DFT results

gas-phase ligand exchange between Sn(CH₃)₄ and AlCl₃ to form Sn(CH₃)₃Cl and Al(CH₃)Cl₂ by ωB97X-D3(BJ) → length of the new tin–chlorine bond in the first reaction product 2.35 Å, Sn–Cl Mayer bond order in the first product (new bond) 0.91, first product's Hirshfeld charge on tin 0.54 e, length of the newly formed Al–C bond in the second product 1.93 Å, BO_Mayer(Al–C) of the new bond in product 2 1.13, partial atomic charge of aluminum in the second product (Hirshfeld method) 0.56 e
first-order saddle point on the gas-phase protolysis pathway from SnClF$_3$ + HF to SnF$_4$ + HCl, S = 0 pathway by ωB97X-D3(BJ) → interatomic distance R(Sn-Cl) of the cleaving bond 2.54 Å, Sn-Cl Mayer bond order (breaking bond) 0.61, interatomic distance R(H-F) of the cleaving bond 1.25 Å, H-F Mayer bond order (breaking bond) 0.34, interatomic distance R(Sn-F) of the incipient bond 2.04 Å, BO_Mayer(Sn–F) of the forming bond 0.53